According to SevenNet-0+D3(BJ) (machine-learned potential), AgZn2InO4 [I-42m] (remark: without LO-TO splitting) has a maximum zone-center phonon frequency (no LO-TO splitting) of 542 cm⁻¹.
At the HSE06 level, GaAl4CuO8 [R3m] shows a lowest zone-center optical phonon frequency (negative if imaginary) of 137.7 cm⁻¹.
According to PBEsol, Rh6Os3Nb2Ta [C2/m] has an electronic density of states near the Fermi level (within about 0.4 eV) of 0.693 states/eV per atom, a Hill-averaged shear modulus GH of 173.4 GPa, a Young's modulus (Voigt–Reuss–Hill average) of 438.2 GPa, an ω_max(Γ) of the simulation cell of 239.3 cm⁻¹, a TaOsRh2–NbOsRh2 mixing energy (P4/mmm endmembers as reference) of -0.066 meV/atom and an isotropic Poisson ratio (VRH) of 0.264.
At the SevenNet-l3i5 (machine-learned potential) level, PdSiTe [F-43m] (remark: without LO-TO splitting) shows a maximum zone-center phonon frequency (no LO-TO splitting) of 99 cm⁻¹.
At the MACE-MPA-0 (machine-learned potential) level, La2SmO4Br [P4/mmm] shows a Hill-averaged shear modulus GH of 18.77 GPa, a Young's modulus (Voigt–Reuss–Hill average) of 50.52 GPa, a C11 of 151.3 GPa, a C12 of 51.43 GPa, a C13 of 16.62 GPa and a C33 of 68.89 GPa.
At the HSE06 level, Mo2VNb [Imm2] shows an electronic density of states near the Fermi level (within about 0.2 eV) of 0.543 states/eV per atom and an avg. Fermi velocity vF of 6.207 10⁵ m/s.
At the PET-OMAD-S+D3(BJ) (machine-learned potential) level, Zn2HgSe3 [Imm2] shows an incompressibility of 63 GPa.
According to r2SCANh, TiSiC2 [P-4m2] (under an applied pressure of 3 GPa) has a computed bandgap of 1.5 eV.
According to PBEsol, ordered In1.5Ga0.5Se3 [R3] (remark: without LO-TO splitting) has a maximum zone-center phonon frequency (no LO-TO splitting) of 210 cm⁻¹.
At the TASK level, Ga2CuAuO4 [P-6m2] (under an applied pressure of 4 GPa) shows a computed smallest valence-to-conduction band gap at the same k-point of 2.371 eV.
According to r2SCAN, ZrTaCN [Pmm2] (cell parameters taken from HfZrCN) has an electron-phonon resistivity at 300 K of 35 uOhm cm.
At the r2SCAN+SOC level, Nb2Ta2CN [P3m1] ((0001) plane strained biaxially by -1%) shows a mean atomic volume of 14 Å3/atom.
According to vdW-DF-C09, LaGa2Sb [P4/mmm] (remark: doubtful) has an avg. Fermi velocity vF of 5.885 10⁵ m/s.
According to optB88-vdW+SOC, MnFeAl [P4/nmm] has an electronic density of states near the Fermi level (within about 0.2 eV) of 1.031 states/eV per atom, a highest spin moment of any atom of 1.704 μB and a largest absolute orbital contribution to an atom's magnetic moment of 0.032 μB.
At the r2SCAN level, SrMgAu2Si2 [P-3m1] shows a ρ_calc of 7.660 g/cm3, an average nearest-neighbour interatomic distance of 2.703 Å, a unit-cell parameter a of 4.339 Å, a cell parameter along the c axis of 7.472 Å and a mean Si-site bond distance (CN = 7) of 2.771 Å.
At the r2SCAN level, Sn2YZn [P4/mmm] shows an electronic density of states near the Fermi level (within about 0.2 eV) of 0.440 states/eV per atom, an avg. Fermi velocity vF of 7.382 10⁵ m/s, a direction-averaged Drude plasma frequency of 7.120 eV, an unscreened plasma energy in the basal plane of 7.384 eV, an unscreened plasma frequency along c of 6.560 eV and a directionally averaged resistivity–mean free path product of 10.28 10⁻¹⁶ Ω m².